First-principles data

Formula	Case	Method	net adsorbate charge (Bader partitioning of the electron density) [e]	Adsorbate-induced work function change [eV]	Highest harmonic vibrational frequency of the adsorbate [cm⁻¹]
adsorbed HCOOH on Ru(0001) bearing 1.3 preadsorbed 2,3-dimethylbutadiene (dmbd) molecules per nm²	1.59 nm² cell, dmbd: 2,3-dimethylbutadiene	rev-vdW-DF2	-0.11	-0.18	2979